First-principles data

DD-PBE0 on HSE06 geometries gives W on Hf's site in HfZrO4 (Pc) (polar orthorhombic phase, Hf and Zr in alternate (001) planes, charge -1, spin 3/2, about C1 symmetry, nucleus: Zr with 7 O at 2.05 to 2.29 Å, 3.42 Å from the atom with the most spin) (remark: hardly checked against measurements for such a metal; the isotropic part lacks core polarization) an axial ⁹¹Zr hyperfine coupling b (A∥ = a + 2b) of -0.28 MHz.
DFT-HSE06 gives a pair made of a substitutional gallium impurity at the zirconium site and a substitutional nitrogen impurity at the oxygen site in baddeleyite (ZrO₂) (charge -1, spin 1/2, on the O site with 3 Zr at a mean 2.09 Å, about C1 symmetry, nucleus: Zr with 6 O at 2.05 to 2.30 Å and 1 N at 2.21 Å, 2.21 Å from the atom with the most spin) (remark: this charge is never the stable one; the isotropic part lacks core polarization) an axial ⁹¹Zr hyperfine coupling b (A∥ = a + 2b) of 0.59 MHz.
DFT-HSE06 predicts that a pair made of a substitutional fluorine impurity at the oxygen site and a substitutional zirconium impurity at the aluminum site in alpha-Al₂O₃ (R3̄c) (charge +1, spin 1/2, about C1 symmetry, nucleus: Zr with 5 O at 1.99 to 2.16 Å and 1 F at 2.12 Å, part of the defect and with the most spin) (remark: hardly checked against measurements for such a metal; the orbital term is left out, and may be large; the isotropic part lacks core polarization) has an axial ⁹¹Zr hyperfine coupling b (A∥ = a + 2b) of 25.5 MHz.
r2SCAN on HSE06 geometries predicts that a pair made of a substitutional carbon impurity at the silicon site and a substitutional zirconium impurity at the silicon site in low quartz (SiO₂) (charge -1, spin 1/2, about C1 symmetry, nucleus: Zr with 5 O at 1.94 to 2.13 Å, part of the defect, 3.04 Å from the atom with the most spin) (remark: a lower, rearranged state exists; the isotropic part lacks core polarization; in a test radical the isotropic part was over 25% off the all-electron value) has an axial ⁹¹Zr hyperfine coupling b (A∥ = a + 2b) of -2.86 MHz.
DD-PBE0 on HSE06 geometries predicts that a pair made of a substitutional aluminum impurity at the silicon site and the oxygen vacancy in zircon (ZrSiO₄) (charge +2, spin 1/2, about C1 symmetry, nucleus: Zr with 8 O at 2.11 to 2.31 Å, 2.18 Å from the atom with the most spin) (remark: the isotropic part lacks core polarization) has an axial ⁹¹Zr hyperfine coupling b (A∥ = a + 2b) of -0.84 MHz.
PBEsol on HSE06 geometries predicts that a pair made of a substitutional zirconium impurity at the hafnium site and a substitutional zirconium impurity at the hafnium site in HfO₂ (Pca2₁) (charge -1, spin 1/2, about C1 symmetry, nucleus: Zr with 7 O at 2.08 to 2.27 Å, part of the defect and with the most spin) (remark: hardly checked against measurements for such a metal; the electron may be partly the host's own; the orbital term is left out, and may be large; the isotropic part lacks core polarization) has an axial ⁹¹Zr hyperfine coupling b (A∥ = a + 2b) of -12.0 MHz.